First-principles data

Q: What does PBEsol give for hafnium zirconate [No. 115] (+1.5% (001) biaxial strain, out-of-plane dimension fixed)?
A: The strain-induced change in total energy is 8.721 meV per atom and the average in-plane stress (σ$_{xx}$ + σ$_{yy}$)/2 (tensile > 0) is 8.728 GPa.

Q: What does rigid-ion Morse (force field) give for gamma-dicobalt silicate (+2% uniaxial deformation along [001], cell otherwise fixed)?
A: The strain-induced change in total energy is 3.096 meV per atom and the longitudinal stress in uniaxial tension (+) or compression (−) is 4.922 GPa.

Task: estimate the GFN1-xTB (tight binding) result for Ga4PAs2Sb [R3m] (+3% biaxial strain in the (0001) plane, other dimensions held).
Answer: strain-induced change in total energy 17.78 meV per atom and average in-plane stress (σ$_{xx}$ + σ$_{yy}$)/2 (tensile > 0) 3.561 GPa

Q: What does MACE-MPA-0 (machine-learned potential) give for HfZr$_2$NbO$_8$ [No. 25] (+0.8% strain applied along the [001] axis)?
A: The strain-induced change in total energy is 0.646 meV per atom and the longitudinal stress in uniaxial tension (+) or compression (−) is 2.227 GPa.

Task: estimate the CHGNet 0.3.0 (machine-learned potential) result for Ag$_2$Cu$_3$NiSn$_2$ [No. 38] (under biaxial strain of -1% in the (001) plane).
Answer: strain-induced change in total energy 0.588 meV per atom and average in-plane stress (σ$_{xx}$ + σ$_{yy}$)/2 (tensile > 0) -0.599 GPa

Q: What does PBEsol give for cubic Y2O3 [Ia-3] (+2.4% biaxial strain in the (001) plane)?
A: The strain-induced change in total energy is 10.60 meV per atom and the average in-plane stress (σ$_{xx}$ + σ$_{yy}$)/2 (tensile > 0) is 4.885 GPa.

Q: What does MACE-MPA-0 (machine-learned potential) give for CoTiF$_6$ [No. 225] (-4.5% (001) biaxial strain, out-of-plane dimension fixed) (remark: not the ground state)?
A: The strain-induced change in total energy is 49.72 meV per atom and the average in-plane stress (σ$_{xx}$ + σ$_{yy}$)/2 (tensile > 0) is -13.21 GPa.

Q: What does PET-OMAD-S (machine-learned potential) give for SnCO$_4$ [No. 82] (under biaxial strain of +1.2% in the (001) plane)?
A: The strain-induced change in total energy is 0.472 meV per atom and the average in-plane stress (σ$_{xx}$ + σ$_{yy}$)/2 (tensile > 0) is 0.548 GPa.

Task: estimate the PBE result for NbZrO$_4$ [No. 115] (+2.4% (001) biaxial strain, out-of-plane dimension fixed).
Answer: strain-induced change in total energy 22.50 meV per atom and average in-plane stress (σ$_{xx}$ + σ$_{yy}$)/2 (tensile > 0) 12.48 GPa

Task: estimate the revPBE result for monoclinic aluminum orthoniobate (+2.4% uniaxial deformation along [100], cell otherwise fixed).
Answer: strain-induced change in total energy 5.476 meV per atom and longitudinal stress in uniaxial tension (+) or compression (−) 5.777 GPa

Task: estimate the MACE-MPA-0+D3(BJ) (machine-learned potential) result for alpha-quartz beryllium difluoride (strained +0.75% in shear between [11$\bar{2}$0] and [0001]).
Answer: strain-induced change in total energy 0.069 meV per atom and shear stress τ 0.249 GPa

Task: estimate the GFN1-xTB (tight binding) result for zinc-blende aluminum monophosphide [No. 216] (+2.4% (110) biaxial strain, out-of-plane dimension fixed).
Answer: strain-induced change in total energy 11.81 meV per atom and average in-plane stress (σ$_{xx}$ + σ$_{yy}$)/2 (tensile > 0) 3.525 GPa